With DFT-r2SCAN, we obtain for HfMo2N3 (Cm) a density of states within about 0.4 eV of the Fermi level of 0.268 states/eV per atom and an energy relative to the C2/m order with 33% unlike pairs of -37.24 meV/atom. Calculations on trigonal tantalum niobium vanadium nitride (TaNbVN3) (P3m1, trigonal) with DFT (LDA) yield a density of states within about 0.4 eV of the Fermi level of 0.149 states/eV per atom. Calculations on orthorhombic niobium tungsten molybdenum sulfide (NbWMo2S8) (Pmm2, orthorhombic) (at 1.5 GPa) with GFN1-xTB (tight binding) yield a density of states within about 0.4 eV of the Fermi level of 0.316 states/eV per atom. Calculations on hexagonal TaPI (P-6m2, hexagonal) (+3% shear strain between [11-20] and [1-100]) with optB88-vdW yield a density of states within about 0.4 eV of the Fermi level of 0.579 states/eV per atom. Calculations on TaWMo2Se8 (Pmm2) (+2.4% biaxial strain in the (010) plane, other dimensions held) with optB88-vdW (remark: doubtful) yield a density of states within about 0.4 eV of the Fermi level of 0.263 states/eV per atom. With LAK, we obtain for tetragonal manganese iron arsenide (MnFeAs) (P4/nmm, tetragonal) a density of states within about 0.4 eV of the Fermi level of 0.658 states/eV per atom and a largest spin moment on one atom of 3.767 μB. As measured, it has an ordered moment of 3.6 μB (for Mn, neutron diffraction). Calculations on monoclinic hafnium niobium titanium oxide (HfNb2TiO8) (Pm, monoclinic) (at 4 GPa) with DFT-PBEsol yield a density of states within about 0.4 eV of the Fermi level of 0.445 states/eV per atom. Calculations on tetragonal chromium oxide (CrO2) (P42nm, tetragonal) with DFT-PBE (remark: not the ground state) yield a density of states within about 0.4 eV of the Fermi level of 0.525 states/eV per atom and a largest spin moment on one atom of 1.844 μB. With DFT-r2SCAN, we obtain for monoclinic Ti7C2N5 (C2/m, monoclinic) (C2/m order with 43% unlike pairs) a density of states within about 0.4 eV of the Fermi level of 0.331 states/eV per atom. With MS2, we obtain for filled skutterudite Fe4LaP12 (+1% biaxial strain in the (001) plane) (remark: doubtful) a density of states within about 0.4 eV of the Fermi level of 0.276 states/eV per atom. Calculations on MoSi2C3 (P63mc) with DFT-PBEsol yield a density of states within about 0.4 eV of the Fermi level of 0.301 states/eV per atom. Calculations on monoclinic cobalt nickel silicide (Co3Ni2Si10) (C2/m, monoclinic) (-1.2% biaxial strain in the (001) plane) with DFT-PBE yield a density of states within about 0.4 eV of the Fermi level of 0.220 states/eV per atom, an energy relative to the unstrained cell of 2.943 meV/atom and a mean in-plane stress, positive in tension of -3.134 GPa. Calculations on orthorhombic Co2P with DFT-r2SCAN (remark: doubtful) yield a density of states within about 0.4 eV of the Fermi level of 0.881 states/eV per atom. With PBE+U, we obtain for Sr2TiIrO6 (P4/mcc) (remark: doubtful: the average over energy may be far from the value at the Fermi level itself, and can even change the other way) a density of states within about 0.4 eV of the Fermi level of 0.313 states/eV per atom. Calculations on orthorhombic niobium tungsten molybdenum selenide (NbW2MoSe8) (Pmm2, orthorhombic) (+1.5% biaxial strain in the (010) plane) with DFT-PBE (remark: doubtful: the average over energy may be far from the value at the Fermi level itself, and can even change the other way) yield a density of states within about 0.4 eV of the Fermi level of 0.251 states/eV per atom. Calculations on trigonal zirconium titanium nitride (ZrTi2N3) (P-3m1, trigonal) (P-3m1 order with 33% unlike pairs) with DFT-r2SCAN yield a density of states within about 0.4 eV of the Fermi level of 0.354 states/eV per atom.